DFT results

forsterite (dimagnesium silicate) (space group Pnma) was studied in hybrid DFT (HSE06), where its calculated direct gap E_g^dir equals 6.70 eV. Experiment gives it a band gap of 7.8 eV (forsterite).